Computed values

We ran r2SCAN on an O atom (bonded to 1 In and 2 Ga; 3.04 Å from the defect) at interstitial H (charge -1; as a hydroxyl; nearest metals Ga at 2.3 Å, Zn at 2.6 Å, Ga at 2.7 Å, Ga at 3.0 Å and In at 3.6 Å) in low-density a-InGaZnO4 (ρ = 5.24 g/cm³) (remark: such values missed their lab check; a learned potential made the glass; metals trap two of the electrons, and in HSE06 such forms are almost never as stable as charge +1) and found that its ¹⁷O quadrupolar coupling constant C_Q is 5.09 MHz and its quadrupole asymmetry parameter η is 0.38.